| Formula | Method | Result |
|---|---|---|
| film of Fm-3m Al(111) on P-3m1 ZrSe2(0001) | r2SCAN+rVV10 | shortest film–substrate distance 2.64 angstrom; dipole-induced potential shift at the interface -1.17 eV |
| NaCl(001) (rock salt structure) covered by Au(111) | r2SCAN+rVV10 | equilibrium interface separation d_eq 3.18 angstrom |
| film of R-3m SrSn2As2(0001) on P6_3/mmc Hf(0001) | r2SCAN+rVV10 | interfacial work of separation 1.55 J/m2; shortest film–substrate distance 2.87 angstrom; Φ(SrSn2As2) − Φ(Hf) -0.895 eV |
| CdPSe3 on BiOBr | HSE06 with r2SCAN's spin-orbit shift | computed bandgap of BiOBr 3.08 eV; computed bandgap of CdPSe3 2.37 eV |